DFT results

HfZrO4 [P-1], K on Zr's site, an ordered alloy by r²SCAN with HSE06 band edges + a polaron self-interaction correction (remark: a charge may not be stable) -> zero-phonon line (ZPL) for electron capture at q = -2 3.56 eV, Franck–Condon shift for electron capture at charge -2 1.34 eV, average vibrational quantum for electron capture by a centre of charge -2 63 meV, lower bound on the Huang–Rhys factor S for electron capture in charge state -2 21.2, classical electron capture barrier for charge state -2 0.92 eV, full width at half maximum of the emission band at room temperature for electron capture at charge -2 0.75 eV
tetragonal lead(II) titanate, substitutional ruthenium impurity at the lead site by HSE06 -> ZPL for capture of a valence-band hole (initial charge state 0) 1.57 eV, E_rel (h⁺ capture at q = 0) 1.01 eV, avg. phonon energy (h⁺ capture at q = 0) 69 meV, lower bound to the Huang-Rhys S factor for hole capture at a centre in charge state 0 14.7, classical activation barrier to radiationless hole capture at a centre of charge 0 0.08 eV